compound; symmetry; case; functional; result; lab value
fcc Ar; Fm-3m; -; mTASK; calculated minimum direct band gap 14.61 eV; band gap = 14.2 eV (fcc)
cubic Pd2Yb; Fd-3m; -; PET-OMat-S (machine-learned potential); cell volume per atom 18.5 Å³ per atom; -
tetragonal Al5CuRh4; P4/mmm; -; PET-OMat-S (machine-learned potential); "elastic stiffness constant C44 103.9 GPa; Hill-averaged Poisson ratio 0.291; polycrystalline longitudinal elastic wave velocity vl 6.096 km/s; transverse elastic wave velocity in the polycrystal 3.309 km/s; Debye temperature (elastic) 461.8 K"; -
rhombohedral Ga2O6PtSr; R-3; -; PBEsol; heat of formation -1.84 eV per atom; -
orthorhombic Fe5Ni4Si3; Imm2; Imm2 ordered phase, 67% dissimilar pairs; N12; "mean density of states in a window of roughly ±0.4 eV centred on EF 0.916 states/eV per atom; spin polarization near the Fermi level -44.68 %; largest on-site spin moment 2.410 μ_B"; -
AlGaB4; Immm; -; PBEsol; mean density of states in a window of roughly ±0.4 eV centred on EF 0.137 states/eV per atom; -
trigonal CaPd2Sn2Y; P-3m1; -; r2SCAN; mean density of states in a window of roughly ±0.2 eV centred on EF 0.464 states/eV per atom; -
rhombohedral GeS8Sc4Sn; R3m; cell parameters taken from SnGeSc4Se8; PBEsol; orientationally averaged effective hole mass (harmonic average) 0.985 m_0; -
tetragonal CrNRu2Zn; P4/mmm; -; r2SCAN; net magnetization 0.49 μB per atom; -
orthorhombic PbS3Se2Zn4; Imm2; -; r2SCAN+rVV10; cell volume per atom 23.1 Å³ per atom; -
Ruddlesden-Popper Ba2O4Zr; -; -; HSE06; compression modulus 117 GPa; -
monoclinic CrN2Zr; C2/m; parallel spin alignment; SOGGA; net magnetization 0.54 μB per atom; -
rhombohedral Ag2Cl6Sn; R-3; -; r2SCAN+D3(BJ); "GH 9.56 GPa; E_VRH 24.70 GPa; elastic stiffness constant C11 43.64 GPa; elastic stiffness constant C12 22.67 GPa; elastic stiffness constant C13 7.98 GPa"; -
hexagonal AuCa2Sb3Zn2; P63/mmc; at a pressure of 0.5 GPa; PBEsol; cell volume per atom 24.8 Å³ per atom; -
monoclinic O2Sn; C2/m; -; PBEsol; heat of formation -1.72 eV per atom; O2Sn (P42/mnm): formation enthalpy = -577.6 kJ/mol (298 K)
tetragonal F2NbO; P4/mmm; -; MS0; cell volume per atom 16.0 Å³ per atom; -